DFT results

- C20H6F8N6O6 [P-1]: r2SCAN+rVV10 shifted to the HSE06 gap onset of direct absorption at 1 per μm 5.23 eV, calculated onset above band gap 0.00 eV, onset of direct absorption at 10 per μm 5.37 eV, direct absorption at 589 nm 0.00 per μm, efficiency of an ideal solar cell 0.5 μm thick by direct absorption 0.0 %
- CsNa2LiH4 [Cmcm]: r2SCAN shifted to the HSE06 gap onset of direct absorption at 1 per μm 4.20 eV, calculated onset above band gap 0.04 eV, onset of direct absorption at 10 per μm 5.06 eV, direct absorption at 589 nm 0.00 per μm, efficiency of an ideal solar cell 0.5 μm thick by direct absorption 0.0 %
- C21H28Cl6O3 [P1]: r2SCAN+rVV10 shifted to the HSE06 gap onset of direct absorption at 1 per μm 4.33 eV, calculated onset above band gap 0.38 eV, onset of direct absorption at 10 per μm 4.97 eV, direct absorption at 589 nm 0.00 per μm, efficiency of an ideal solar cell 0.5 μm thick by direct absorption 0.0 %
- rubidium hexafluoroplatinate(IV) (Rb2PtF6) [P-3m1]: r2SCAN shifted to the HSE06 gap onset of direct absorption at 1 per μm 5.13 eV, calculated onset above band gap 0.20 eV, onset of direct absorption at 10 per μm 7.30 eV, direct absorption at 589 nm 0.00 per μm, efficiency of an ideal solar cell 0.5 μm thick by direct absorption 0.0 %
- FrBeF3 [Pnma]: r2SCAN shifted to the HSE06 gap + spin-orbit coupling onset of direct absorption at 1 per μm 8.28 eV, calculated onset above band gap 0.18 eV, onset of direct absorption at 10 per μm 9.09 eV, direct absorption at 589 nm 0.00 per μm, efficiency of an ideal solar cell 0.5 μm thick by direct absorption 0.0 %
- Sr2PbI6 [C2/m]: r2SCAN shifted to the HSE06 gap + spin-orbit coupling onset of direct absorption at 1 per μm 3.03 eV, calculated onset above band gap 0.08 eV, onset of direct absorption at 10 per μm 3.28 eV, direct absorption at 589 nm 0.00 per μm, efficiency of an ideal solar cell 0.5 μm thick by direct absorption 4.1 %
- K3NaRe2O9 [P6_3/mmc]: r2SCAN shifted to the HSE06 gap onset of direct absorption at 1 per μm 3.95 eV, calculated onset above band gap 0.51 eV, onset of direct absorption at 10 per μm 4.26 eV, direct absorption at 589 nm 0.00 per μm, efficiency of an ideal solar cell 0.5 μm thick by direct absorption 0.3 %
- PbZrGeO5 [C2/c]: r2SCAN shifted to the HSE06 gap onset of direct absorption at 1 per μm 4.67 eV, calculated onset above band gap 0.35 eV, onset of direct absorption at 10 per μm 5.25 eV, direct absorption at 589 nm 0.00 per μm, efficiency of an ideal solar cell 0.5 μm thick by direct absorption 0.0 %
- K3Ac2InS6 [C2/m]: r2SCAN+rVV10 shifted to the HSE06 gap onset of direct absorption at 1 per μm 3.00 eV, calculated onset above band gap 0.02 eV, onset of direct absorption at 10 per μm 3.24 eV, direct absorption at 589 nm 0.00 per μm, efficiency of an ideal solar cell 0.5 μm thick by direct absorption 4.5 %
- Li2In2GeS6 [Cc]: r2SCAN shifted to the HSE06 gap onset of direct absorption at 1 per μm 3.57 eV, calculated onset above band gap 0.44 eV, onset of direct absorption at 10 per μm 4.17 eV, direct absorption at 589 nm 0.00 per μm, efficiency of an ideal solar cell 0.5 μm thick by direct absorption 1.2 %
- Pb3Zn3(TeO6)(PO4)2 [P321]: r2SCAN shifted to the HSE06 gap onset of direct absorption at 1 per μm 5.15 eV, calculated onset above band gap 0.44 eV, onset of direct absorption at 10 per μm 5.51 eV, direct absorption at 589 nm 0.00 per μm, efficiency of an ideal solar cell 0.5 μm thick by direct absorption 0.0 %
- CdBrCl [P3m1]: r2SCAN+rVV10 shifted to the HSE06 gap onset of direct absorption at 1 per μm 4.35 eV, calculated onset above band gap 0.15 eV, onset of direct absorption at 10 per μm 5.38 eV, direct absorption at 589 nm 0.00 per μm, efficiency of an ideal solar cell 0.5 μm thick by direct absorption 0.0 %